Simulation summary

clean Si(001)-2×1, band of the scissor of PH2 bonded to Si (one mode per cell) at the reacting site after the step PH3(g) → PH2* + H* (at the two atoms of one dimer (bare Si and bare Si)), 2.4 nm² cell
functional: PBEsol
remark: not checked against measurements; the product may have lower forms
surface-normal component of the infrared intensity per cell: 1.5 km/mol